Simulation summary

With RPBE//r²SCAN+rVV10, we obtain for the reaction Al* + Hhfac(g) → Al(hfac)* + H* (on O) at a top Al atom (originally bonded to 3 O) on bare amorphous Al2O3 (1.11 nm² cell) (remark: not checked against measurements; one patch of a glass that a learned potential made) a reaction energy of the ligand's uptake of -1.82 eV.

Calculations on the reaction AlH* + F* + H2(g) → AlH2* + HF(g) at a top Al atom (originally bonded to 5 F) on α-AlF3(11-20) surface (surface area of 1.39 nm² per cell) with ωB97M-V//r²SCAN+rVV10 (remark: not checked against measurements) yield a reaction energy of the ligand's uptake of 2.30 eV.

With rev-vdW-DF2//r²SCAN+rVV10, we obtain for the reaction Hf* + F* + Hacnac(g) → Hf(acnac)* + HF(g) (acnac = 4-iminopent-2-en-2-olate) at a top Hf atom (originally bonded to already come out onto the surface, 6.3 Å from its site, and has 6 F) on m-HfO2(-111) fluorinated to 18.3 F per nm² (1.31 nm² supercell with the surface rebuilt) (remark: not checked against measurements; the surface has many rebuilt forms, and lower ones may exist; the surface is metastable, as it has a lower form) a reaction energy of the ligand's uptake of -0.50 eV.